DFT results

BSb (space group F-43m) was studied in HSE06 hybrid DFT, where its calculated bandgap equals 1.22 eV.
K2Si4O9 (space group #176) was studied in vdW-DF-cx, where its calculated bandgap equals 4.88 eV.
hP12-WB2 (space group P63/mmc) was studied in AM05, where its formation energy from the elements equals -0.39 eV atom⁻¹.
Within RPBE, SrHI3O9 (space group #14) (remark: it relaxed far from the starting structure) is found to have an a-axis length of 7.530 angstrom, a cell length b of 17.236 angstrom, a c-axis lattice parameter of 7.816 angstrom and a β angle of 91.87 deg.